First-principles data

transition-state theory on rev-vdW-DF2//r2SCAN+rVV10 predicts that RuO4 adsorbed on a full inhibitor layer of butylphosphonic acid (bound by BuPO3H2 → PC4H10O3* + ½ H2; 5.7 per nm²), less one molecule per cell, on pristine Ru(0001) (cell footprint 1.57 nm²) (remark: not checked against measurements; it binds more strongly between the inhibitors; the adsorbed precursor is ionized, so this holds only at about one per cell; the reference layer relaxed to a lower form; with estimated vibrations) has an activation energy for molecular desorption from the Arrhenius equation at 250 °C of 1.19 eV, a log10(k$_{des}$/s⁻¹) for molecular desorption at 150 °C of 1.2, a log10(k$_{des}$/s⁻¹) for molecular desorption at 250 °C of 3.9 and a log10(k$_{des}$/s⁻¹) for molecular desorption at 350 °C of 5.8.

transition-state theory on r2SCAN+rVV10 gives methoxo(methyl)bis(methylcyclopentadienyl)hafnium adsorbed on a full inhibitor layer of 3-hexyne (bound by hexyne → C6H9* + ½ H2; 3.4 per nm²), less one molecule per cell, on pristine W(110) (cell footprint 1.48 nm²) (remark: not checked against measurements; with estimated vibrations) an activation energy for molecular desorption from the Arrhenius equation at 250 °C of 0.86 eV, a base-10 logarithm of the Arrhenius A factor for non-dissociative desorption in s⁻¹ at 250 °C of 18.8, a log10(k$_{des}$/s⁻¹) for molecular desorption at 150 °C of 8.5, a log10(k$_{des}$/s⁻¹) for molecular desorption at 250 °C of 10.5 and a log10(k$_{des}$/s⁻¹) for molecular desorption at 350 °C of 11.8.

transition-state theory on optB88-vdW//r2SCAN+rVV10 gives HfI4 adsorbed on a full inhibitor layer of acetylacetone (enol) (bound by Hacac + NH2* → C5H7O2* + NH3; 3.4 per nm²), less one molecule per cell, on amorphous Si$_{3}$N$_{4}$ with 4.3×10¹⁴ cm⁻² NH$_{2}$ and 4.3×10¹⁴ cm⁻² NH (cell footprint 1.16 nm²) (remark: not checked against measurements; one patch of a glass that a learned potential made; the slab has a lower form; with estimated vibrations) an activation energy for molecular desorption from the Arrhenius equation at 250 °C of 1.62 eV, a log10(k$_{des}$/s⁻¹) for molecular desorption at 150 °C of -1.1, a log10(k$_{des}$/s⁻¹) for molecular desorption at 250 °C of 2.6 and a log10(k$_{des}$/s⁻¹) for molecular desorption at 350 °C of 5.1.

transition-state theory on ωB97M-V//r2SCAN+rVV10 gives (1,3-cyclohexadiene)(p-cymene)ruthenium adsorbed on a full inhibitor layer of bis(dimethylamino)dimethylsilane (bound by SiMe2(NMe2)2 + H* → SiC4H12N* + C2H7N; 2.1 per nm²) on amorphous SiO$_{2}$ surface with an OH density of 4.1 nm⁻² (cell footprint 1.45 nm²) (remark: not checked against measurements; one patch of a glass that a learned potential made; the slab has a lower form; with estimated vibrations) an activation energy for molecular desorption from the Arrhenius equation at 250 °C of 0.97 eV, a log10(k$_{des}$/s⁻¹) for molecular desorption at 150 °C of 7.4, a log10(k$_{des}$/s⁻¹) for molecular desorption at 250 °C of 9.6 and a log10(k$_{des}$/s⁻¹) for molecular desorption at 350 °C of 11.1.

transition-state theory on ωB97M-V//r2SCAN+rVV10 gives HfI4 adsorbed on a full inhibitor layer of butanethiol (bound by BuSH + OH* → C4H9S* + H2O; 3.3 per nm²) on amorphous HfO$_{2}$ surface with an OH density of 6.7 nm⁻² (cell footprint 1.19 nm²) (remark: not checked against measurements; one patch of a glass that a learned potential made; with estimated vibrations) an activation energy for molecular desorption from the Arrhenius equation at 250 °C of 1.57 eV, a log10(k$_{des}$/s⁻¹) for molecular desorption at 150 °C of 0.1, a log10(k$_{des}$/s⁻¹) for molecular desorption at 250 °C of 3.7 and a log10(k$_{des}$/s⁻¹) for molecular desorption at 350 °C of 6.1.

transition-state theory on HSE06-D3(BJ)//r2SCAN+rVV10 gives MoO2Cl2 adsorbed on a full inhibitor layer of CF3C2H4SH (bound by CF3C2H4SH + OH* → C3H4SF3* + H2O; 2.7 per nm²), less one molecule per cell, on amorphous Al$_{2}$O$_{3}$ surface with an OH density of 7.2 nm⁻² (cell footprint 1.11 nm²) (remark: not checked against measurements; one patch of a glass that a learned potential made; the slab has a lower form; with estimated vibrations) an activation energy for molecular desorption from the Arrhenius equation at 400 °C of 1.41 eV, a log10(k$_{des}$/s⁻¹) for molecular desorption at 250 °C of 3.7, a log10(k$_{des}$/s⁻¹) for molecular desorption at 400 °C of 6.7 and a log10(k$_{des}$/s⁻¹) for molecular desorption at 550 °C of 8.6.

transition-state theory on r2SCAN+rVV10 predicts that aniline adsorbed on pristine Cu(110) (cell footprint 1.08 nm²) has an activation energy for molecular desorption from the Arrhenius equation at 250 °C of 1.62 eV, a base-10 logarithm of the Arrhenius A factor for non-dissociative desorption in s⁻¹ at 250 °C of 18.0, a log10(k$_{des}$/s⁻¹) for molecular desorption at 150 °C of -1.3, a log10(k$_{des}$/s⁻¹) for molecular desorption at 250 °C of 2.4, a log10(k$_{des}$/s⁻¹) for molecular desorption at 350 °C of 4.9 and a log10(k$_{des}$/s⁻¹) for molecular desorption at 450 °C of 6.7.

transition-state theory on optB88-vdW//r2SCAN+rVV10 gives tetrakis(dimethylamido)molybdenum adsorbed on a full inhibitor layer of aniline (bound by aniline → C6H6N* + ½ H2; 2.6 per nm²), less one molecule per cell, on pristine Mo(110) (cell footprint 1.54 nm²) (remark: not checked against measurements; its electronic state is in doubt; with estimated vibrations) an activation energy for molecular desorption from the Arrhenius equation at 250 °C of 0.98 eV, a log10(k$_{des}$/s⁻¹) for molecular desorption at 150 °C of 6.9, a log10(k$_{des}$/s⁻¹) for molecular desorption at 250 °C of 9.2 and a log10(k$_{des}$/s⁻¹) for molecular desorption at 350 °C of 10.7.